DFT results

When the C interstitial near the SiO2/Si(001) interface (model 2) (1.3 Å into the Si from interface 1, bonded to 3 Si at charge +1, bonded to 3 Si at charge -2) is calculated with hybrid DFT (HSE06) (remark: one site in one model; this method missed its lab check), the isotropic 29Si hyperfine splitting constant of the atom bearing the most spin density, in the -1 charge state is -227.2 MHz.

When a C vacancy near the SiO2/4H-SiC interface on the polar faces (model 3) (5.8 Å into the 4H-SiC from interface 2, the C face, (000-1), of 4H-SiC against SiO2, at a site bonded to 4 Si) is calculated with hybrid DFT (HSE06) (remark: one site in one model; this method missed its lab check), the isotropic 29Si hyperfine splitting constant of the atom bearing the most spin density, in the +1 charge state is -145.5 MHz.